According to HSE06, interstitial Ag in monoclinic HfO2 (space group P21/c) (net spin 1 μB at charge 0 and 0 μB at charge -1) (remark: one charge is never the lowest (negative U); such values missed their lab check) has a ΔE_rel at q = 0, initial geometry q = -1 of 1.44 eV and a ΔE_rel at q = -1, initial geometry q = 0 of 1.04 eV. At the HSE06 level, substitutional Bi on the Si site in β-silicon nitride (net spin 0 μB at charge -1 and 1 μB at charge -2) (remark: it has rearranged away from the named sites; such values missed their lab check) shows a ΔE_rel at q = -1, initial geometry q = -2 of 1.03 eV, a Huang-Rhys parameter for charge state -1, from the relaxed geometry of charge state -2 of 28, a 1D effective phonon energy ħΩ, charge -1, -1/-2 CCD of 31 meV, a ΔE_rel at q = -2, initial geometry q = -1 of 0.99 eV, a Huang-Rhys parameter for charge state -2, from the relaxed geometry of charge state -1 of 32 and a 1D effective phonon energy ħΩ, charge -2, -1/-2 CCD of 26 meV. At the DD-r²SCAN level, Ge on Si's site next to interstitial H in diamond cubic Si (space group Fd-3m) (net spin 1 μB at charge 0 and 0 μB at charge -1, in a metastable form at charge 0) (remark: one charge is never the lowest (negative U); such values missed their lab check) shows a ΔE_rel at q = 0, initial geometry q = -1 of 0.13 eV, a Huang-Rhys parameter for charge state 0, from the relaxed geometry of charge state -1 of 6.9, a 1D effective phonon energy ħΩ, charge 0, 0/-1 CCD of 19 meV, a ΔE_rel at q = -1, initial geometry q = 0 of 0.15 eV, a Huang-Rhys parameter for charge state -1, from the relaxed geometry of charge state 0 of 7.6 and a 1D effective phonon energy ħΩ, charge -1, 0/-1 CCD of 19 meV. According to r²SCAN, an O-site vacancy in sapphire (aluminum oxide) (net spin 1 μB at charge -1 and 0 μB at charge -2) (remark: one charge is never the lowest (negative U); one charge would lose its carrier to a band; from an extrapolated curve; such values missed their lab check) has a ΔE_rel at q = -2, initial geometry q = -1 of 1.24 eV and a Huang-Rhys parameter for charge state -2, from the relaxed geometry of charge state -1 of 22. At the r²SCAN level, Ga on the N site in gallium nitride (net spin 3 μB at charge +1 and 2 μB at charge 0) (remark: such values missed their lab check) shows a ΔE_rel at q = +1, initial geometry q = 0 of 0.51 eV, a Huang-Rhys parameter for charge state +1, from the relaxed geometry of charge state 0 of 14, a 1D effective phonon energy ħΩ, charge +1, +1/0 CCD of 31 meV, a ΔE_rel at q = 0, initial geometry q = +1 of 0.53 eV, a Huang-Rhys parameter for charge state 0, from the relaxed geometry of charge state +1 of 13 and a 1D effective phonon energy ħΩ, charge 0, +1/0 CCD of 33 meV. At the r²SCAN level, a Ti interstitial in 4H-silicon carbide (net spin 3 μB at charge +1 and 2 μB at charge 0) (remark: the spin is unsure; such values missed their lab check) shows a ΔE_rel at q = +1, initial geometry q = 0 of 0.25 eV, a Huang-Rhys parameter for charge state +1, from the relaxed geometry of charge state 0 of 3.8, a 1D effective phonon energy ħΩ, charge +1, +1/0 CCD of 53 meV, a ΔE_rel at q = 0, initial geometry q = +1 of 0.22 eV, a Huang-Rhys parameter for charge state 0, from the relaxed geometry of charge state +1 of 3.4 and a 1D effective phonon energy ħΩ, charge 0, +1/0 CCD of 50 meV. At the DD-r²SCAN level, substitutional Nb on the Si site in low quartz (silica) (net spin 0 μB at charge +1 and 1 μB at charge 0) (remark: such values missed their lab check) shows a ΔE_rel at q = +1, initial geometry q = 0 of 1.60 eV, a Huang-Rhys parameter for charge state +1, from the relaxed geometry of charge state 0 of 42, a 1D effective phonon energy ħΩ, charge +1, +1/0 CCD of 33 meV, a ΔE_rel at q = 0, initial geometry q = +1 of 1.46 eV, a Huang-Rhys parameter for charge state 0, from the relaxed geometry of charge state +1 of 36 and a 1D effective phonon energy ħΩ, charge 0, +1/0 CCD of 34 meV. According to HISS, the F-H pair (F_i–H_i) in IGZO (space group P2/m) (with its cations ordered, net spin 1 μB at charge +1 and 0 μB at charge 0) (remark: the same atoms are lower as another defect; such values missed their lab check) has a ΔE_rel at q = +1, initial geometry q = 0 of 1.27 eV, a Huang-Rhys parameter for charge state +1, from the relaxed geometry of charge state 0 of 39, a 1D effective phonon energy ħΩ, charge +1, +1/0 CCD of 29 meV, a ΔE_rel at q = 0, initial geometry q = +1 of 1.53 eV, a Huang-Rhys parameter for charge state 0, from the relaxed geometry of charge state +1 of 42 and a 1D effective phonon energy ħΩ, charge 0, +1/0 CCD of 33 meV.